Computed values

O-site N near the a-Al2O3/a-In3GaZn2O8 interface, d = 2.4 Å from interface 1 into a-In3GaZn2O8, first shell 2 Ga / 1 Zn | HSE06 hybrid DFT (remark: one site in one model; the glass itself may hold the carrier; this method missed its lab check) | (0/-1) charge transition level above the VBM of amorphous In3GaZn2O8: 2.14 eV | trap depth below the conduction band of amorphous In3GaZn2O8, 0/-1 transition: 0.12 eV | (0/-1) charge transition level above the VBM of amorphous Al2O3: 1.98 eV | trap depth below the conduction band of amorphous Al2O3, 0/-1 transition: 3.45 eV
Hf-site In near the a-HfO2/a-In3GaZn2O8 interface, at a depth of 0.7 Å in amorphous HfO2 from interface 2, 8-fold coordinated by O | r2SCAN meta-GGA (remark: one site in one model; the glass itself may hold the carrier; includes a wider rearrangement of the stack; involves a charge at which the stack's own anions bond to each other; the same calculation in HSE06 missed its lab check) | (+1/-1) charge transition level above the VBM of amorphous In3GaZn2O8: 0.14 eV